Computed values

[r²SCAN+rVV10] bare β-Ga2O3(010), surface Ga atom (bonded to 3 O, and to O of the adsorbate; 0.4 Å below the adsorbate-free surface's top heavy atom) beside intact adsorbed acetic acid, coverage 0.73 per nm² (remark: the surface is metastable, as it has a lower form; at best metastable, as a reacted form is lower; a bond of the surface opens): shortest Ga–O bond length = 1.78 Å, largest bond length d(Ga–O) = 1.94 Å, Ga–O bond length to the adsorbate = 1.86 Å